{"compound": "amorphous SiO2 with 4.1 F per nm²", "system": "etch step (*O)SiF3 + H2O(g) → *OH + SiF3(OH)(g) (H2O breaking the last Si-O back bond; once the site has reacted with 2 HF), at the Si that starts bonded to F at 1.56, F at 1.57, F at 1.57 and O at 1.60 Å, whose 1.60 Å bond breaks, 1.45 nm² cell", "method": "rev-vdW-DF2//r²SCAN+rVV10", "remark": "not checked against measurements; one patch of a glass that a learned potential made; one site of one small amorphous model; the surface is metastable, as it has a lower form", "adsorption energy E_ads before reaction (negative = exothermic) [eV]": -0.57, "net energy change from isolated reactants to isolated products [eV]": 0.22, "final-state energy relative to the separated reactants (products still adsorbed) [eV]": -0.24, "E_des of the gaseous product [eV]": 0.47}